Q: What does DFT (PBEsol) give for a rutile TiO2 supercell (8 formula units) containing 2 interstitial Li plus 2 Sc substituting for Ti (most stable configuration found, cell and ions fully relaxed, C2 symmetry, ideal rutile axes (a ≤ b)) (remark: not checked against measurements; undoped rutile TiO2 comes out much too soft; includes local shifts around the defects)?
A: The average polar displacement of Ti along a is 0.000 Å, the average Ti polar off-centering along b is 0.000 Å and the mean polar displacement Δ_Ti along c is 0.055 Å.

Task: estimate the DFT (PBEsol) result for rutile TiO2 with 1 Mg for Ti and 1 O vacancy in 8 formula units (lowest arrangement found, (110) film clamped to the lattice of IrO2, space group Cm, the ideal rutile cell's axes a ≤ b) (remark: not checked against measurements; functionals disagree on whether it's polar; for one orientation of the dopants; its symmetry isn't settled; undoped rutile TiO2 comes out much too soft; includes local shifts around the defects).
Answer: average polar displacement of Ti along a 0.008 Å, average Ti polar off-centering along b 0.008 Å and mean polar displacement Δ_Ti along c 0.201 Å